the dissociation of adsorbed CH3OH into adsorbed CH3O and H on Ru(10-15) with 1.8 preadsorbed Cp ligands per nm² (1.69 nm² cell) was studied in RPBE//rev-vdW-DF2 (remark: any barrier to entering the layer is left out), where its apparent activation barrier, referenced to the gas-phase reactant equals 0.41 eV.